* the reaction SiI3* → SiI2* + I* on Si-terminated Mo3Si(110): rev-vdW-DF2 (remark: this method missed its lab check) transition-state energy relative to the adsorbed reactant 0.16 eV
* BH<sub>3</sub>(a) → BH<sub>2</sub>(a) + H(a) on the Mo(110) surface with a preadsorbed oxygen density of 10.7 atoms/nm², slab area 1.12 × 10⁻¹⁴ cm² per cell: optB88-vdW//rev-vdW-DF2 (remark: the same calculation in rev-vdW-DF2 missed its lab check on clean surfaces' barriers; the layer has a lower arrangement that the search missed; the barrier may be far too high, as the path may not begin at the reactant's lowest pose; the layer rearranges into a higher form than its reference, and a lower one may exist; the barrier may be too low, as DFT didn't follow the whole path) transition-state energy relative to the adsorbed reactant 0.76 eV, ΔE<sub>a</sub>,app (covered − clean), with gas-phase reference states 1.29 eV
* dissociation of adsorbed CHNH into adsorbed HCN and H on the N/Ti-terminated TiN(100) surface: r²SCAN+rVV10//rev-vdW-DF2 (remark: the same calculation in rev-vdW-DF2 missed its lab check) transition-state energy relative to the adsorbed reactant 1.59 eV
* Al(CH<sub>3</sub>)<sub>2</sub>I_ads → Al(CH<sub>3</sub>)<sub>2</sub>_ads + I_ads on aluminum-terminated Al<sub>3</sub>Ta(110): RPBE//rev-vdW-DF2 transition-state energy relative to the adsorbed reactant 0.27 eV, apparent activation barrier, referenced to the gas-phase reactant -0.40 eV